Simulation summary

r2SCAN with the RPA's correction predicts that a neutral O monovacancy (VO) in RhAlNa2O4 in C2/m, No. 12 has a RPA-corrected E_f(V_O) of 4.15 eV. r2SCAN+rVV10 with the RPA's correction gives a neutral O monovacancy (VO) in Pb2TeO5 in C2/c, No. 15 a RPA-corrected E_f(V_O) of 2.02 eV. r2SCAN with the RPA's correction predicts that a neutral O vacancy in MgZn7O8 in Cm has a RPA-corrected E_f(V_O) of 4.38 eV. r2SCAN with the RPA's correction predicts that a neutral O monovacancy (VO) in CrNiO4 in Cmcm, No. 63 has a RPA-corrected E_f(V_O) of 3.40 eV. r2SCAN with the RPA's correction gives a neutral O vacancy in Zr3SnO8 in P-43m a RPA-corrected E_f(V_O) of 4.09 eV. r2SCAN with the RPA's correction gives a neutral O monovacancy (VO) in ilmenite SnMgO3 a RPA-corrected E_f(V_O) of 4.87 eV. r2SCAN with the RPA's correction predicts that a neutral O monovacancy (VO) in AlGaCu2O4 in P-3m1, No. 164 has a RPA-corrected E_f(V_O) of 5.14 eV. r2SCAN with the RPA's correction predicts that a neutral O vacancy in La4Ti3O12 in R-3 has a RPA-corrected E_f(V_O) of 6.26 eV. r2SCAN with the RPA's correction gives a neutral O monovacancy (VO) in CuLi3O2 in Ibam, No. 72 a RPA-corrected E_f(V_O) of 5.42 eV.